* VSi2 in P6222, interstitial O, under 1 bar of O2, if no compound forms: PBEsol on rescaled r2SCAN geometries (remark: not checked against measurements) log10 of the solubility in O atoms per host atom (100 °C) -6.6, log10 of the solubility in O atoms per host atom (400 °C) -5.7, log10 of the solubility in O atoms per host atom (800 °C) -5.2